PBEsol predicts that N2WZr [P-3m1] has a mean atomic volume of 10.9 Å³/atom.
PET-OMat-S (machine-learned potential) gives CuMnPd2 [Pmmm] (remark: not the ground state; without LO-TO splitting) a highest optical phonon frequency at Γ of 214 1/cm.
GW (G0W0 from PBE) gives BrClCsIn [P4mm] a computed energy gap of 4.11 eV.
LAK gives AlCuNbRu [Pmmm] (remark: doubtful: it includes the strain energy of another functional's geometry) a formation energy of -0.27 eV atom⁻¹.